Task: estimate the r²SCAN + SOC result for UThNa$_2$N$_4$ in P2/m, monoclinic.
Answer: valence-band spin splitting Δ$_v$ 0.00 meV, valence-band spin-splitting coefficient α 0.00 eV Å, spin-splitting energy ΔE (CB) 0.00 meV and conduction-band spin-splitting coefficient α 0.00 eV Å

Q: What does r²SCAN + SOC give for (H$_3$O)$_2$SnCl$_6$·8H$_2$O in P2$_1$/c, monoclinic?
A: The valence-band spin splitting Δ$_v$ is 0.00 meV, the valence-band spin-splitting coefficient α is 0.00 eV Å, the spin-splitting energy ΔE (CB) is 0.00 meV and the conduction-band spin-splitting coefficient α is 0.00 eV Å.

Task: estimate the r²SCAN + SOC result for C$_{32}$H$_{22}$Cd$_2$N$_6$O$_{14}$ in P$\bar{1}$, triclinic.
Answer: valence-band spin splitting Δ$_v$ 0.00 meV, valence-band spin-splitting coefficient α 0.00 eV Å, spin-splitting energy ΔE (CB) 0.00 meV and conduction-band spin-splitting coefficient α 0.00 eV Å

Q: What does r²SCAN + SOC give for PbP$_7$ in P2$_1$/c, monoclinic?
A: The valence-band spin splitting Δ$_v$ is 0.00 meV, the valence-band spin-splitting coefficient α is 0.00 eV Å, the spin-splitting energy ΔE (CB) is 0.00 meV and the conduction-band spin-splitting coefficient α is 0.00 eV Å.